compound; symmetry; system; theory; result
Tc5Si3; I4/mcm; (112) surface; r2SCAN; work function φ 4.70 eV
Rb3Cu5Se5; Cmcm; -; r2SCAN+rVV10; formation energy -0.56 eV atom⁻¹
technetium iridium silicide (TcIrSi3); Pbcn; -; r2SCAN; magnetic moment 0.00 μB per atom
NaInSeS; R3m; -; DD-r2SCANH with spin-orbit coupling; computed band gap 2.47 eV
barium gallium telluride (BaGa4Te7); Pmn2_1; -; r2SCAN+rVV10; magnetic moment 0.00 μB per atom
V2Mo2O11; R-3m; -; r2SCAN+U; B0 52 GPa
lithium bismuth niobium oxide (Li2Bi2Nb2O9); P-3c1; -; HSE06; "computed minimum direct energy gap 4.38 eV; computed SOC-corrected band gap 3.98 eV; ρ 5.60 g cm⁻³; formation energy with respect to competing phases 92 meV per atom"
ordered ZnI2.5Cl0.5; C2; -; HSEsol; magnetic moment 0.00 μB per atom
CaV4O9; P4/n; temperature: 300; r2SCAN+U; "four-phonon scattering fraction for heat-carrying modes at 300 K from the Boltzmann transport equation with r2SCAN+U 5.8 %; thermal-conductivity-weighted median phonon mean free path Λ50 at 300 K (Boltzmann transport, r2SCAN with Hubbard U) 45.8 nm"
calcium zirconium nitride (Ca4ZrN3); P2_1/m; -; r2SCAN; "shear elastic modulus 27 GPa; Young's modulus 71 GPa"
Cs4FeRuO6; C2; -; PBEsol with ACBN0's U's; average ACBN0 Hubbard U on the p orbitals of the most electronegative anion 4.7 eV
lithium actinium aluminum sulfide (Li2AcAlS4); I-42m; -; LDA; "TDDFT reflectance at 58.4 nm 7.1 %; TDDFT reflectance at 30.4 nm 0.25 %; attenuation length at a wavelength of 58.4 nm from time-dependent DFT 14.4 nm; attenuation length at a wavelength of 30.4 nm from time-dependent DFT 157.2 nm"
barium scandium nitride (Ba3ScN3); C2/m; -; r2SCAN; "ρ 5.50 g cm⁻³; formation energy with respect to competing phases 114 meV per atom; cohesive energy per atom 4.45 eV atom⁻¹"
strontium vanadium oxide (SrV2O5); Pmmn; -; r2SCAN+U; "computed minimum direct energy gap 1.73 eV; computed SOC-corrected band gap 1.68 eV"
calcium aluminum arsenide (Ca3Al2As4); C2/c; -; strained cells' stresses (r2SCAN); longitudinal elastic modulus (AMSET input) 100 GPa
BaIK2Se3Y; P2_1/m; -; r2SCAN; "shear elastic modulus 16 GPa; Young's modulus 40 GPa"
ordered Cs1.5Rb0.5PbSi; P-42c; -; HSE06; computed band gap 1.24 eV
ordered TiGe0.25Si0.75; P2_1/m; (100) surface; r2SCAN; work function φ 3.94 eV
NbAl5; P6322; -; r2SCAN; magnetic moment 0.00 μB per atom
Ba2MgPd6; Fm-3m; -; r2SCAN; "shear elastic modulus 9.7 GPa; Young's modulus 27.7 GPa"
Ca4BiO4; I4/mmm; -; rev-vdW-DF2; formation energy -2.70 eV atom⁻¹
Ga2Sb4SiZn; I-42m; -; r2SCAN+rVV10; "ρ 5.38 g cm⁻³; formation energy with respect to competing phases 21 meV per atom; cohesive energy per atom 3.07 eV atom⁻¹"
yttrium thorium hydride (YTh2H6); P-3m1; -; PBEsol; magnetic moment 0.00 μB per atom
Ba6FH12NRu2; P4/mnc; -; r2SCAN; formation energy -0.88 eV atom⁻¹